Calculated properties

| Formula | Symmetry | Case | Functional | Remark | Surface energy γ [J/m^2] |
|---|---|---|---|---|---|
| hexagonal C2GeHf4P | No. 187 | (11-20) slab, 5.0 Å film | HSE06 | doubtful: it includes the strain energy of another functional's geometry | 2.44 |
| Tl2ReCl2Br4 | C2/m | (001) surface, 17.7 Å film | optB88-vdW | not the ground state; doubtful: it includes the strain energy of another functional's geometry | 0.21 |
| tetragonal Co2Ti2Y | No. 139 | (100) slab, 12.3 Å film | SevenNet-0 (machine-learned potential) | - | 1.47 |
| tetragonal Ni2Ti3 | No. 123 | (110) slab, 4.2 Å film | AM05 | doubtful: it includes the strain energy of another functional's geometry | 2.01 |
| monoclinic C5OZr6 | No. 12 | (010) slab, 4.9 Å film | LDA | doubtful: it includes the strain energy of another functional's geometry | 4.15 |
| cubic Al2OZr3 | No. 213 | (001) slab, 5.5 Å film | optPBE-vdW | doubtful: it includes the strain energy of another functional's geometry | 1.87 |
| tetragonal Ag8Au | No. 139 | (100) slab, 12.9 Å film | EAM (force field) | - | 1.05 |
| HfVGe | P4/nmm | (001) surface, 7.2 Å film | r2SCAN+SOC | - | 2.39 |
| HfZrN2 | Pmmn | (100) surface, 14.1 Å film | LDA | doubtful: it includes the strain energy of another functional's geometry | 2.93 |
| orthorhombic CoGeZr | No. 62 | (010) slab, 3.9 Å film | r2SCAN+rVV10 | - | 2.37 |
| tetragonal Au3BaSi | No. 107 | (100) slab, 7.0 Å film | GGA-PBEsol | - | 0.78 |
| rhombohedral AgGaIn2Sc4 | No. 166 | (10-10) slab, 5.6 Å film | HSE06 | doubtful: it includes the strain energy of another functional's geometry | 1.27 |
| monoclinic Cu2HgS3SeSi | No. 8 | (010) slab, 11.6 Å film | GGA-PBEsol | - | 0.52 |
| tetragonal Ni4Sb2Y | No. 136 | (100) slab, 11.1 Å film | optB86b-vdW | doubtful: it includes the strain energy of another functional's geometry | 1.43 |
| tetragonal As4W5 | No. 87 | (110) slab, 13.6 Å film | PET-MAD-S 1.6 (machine-learned potential) | - | 1.13 |
| rhombohedral Br3CsSr | No. 148 | (11-20) slab, 8.1 Å film | PET-OMAD-S+D3(BJ) (machine-learned potential) | - | 0.28 |